DFT results

Calculations on SrCaRuCuO6 in R3 with r2SCAN (remark: doubtful: the cell and its end members may not have kept one structure) yield a ΔE_mix vs. R3 Ca2RuCuO6 and R3 Sr2RuCuO6 of 17.50 meV per atom.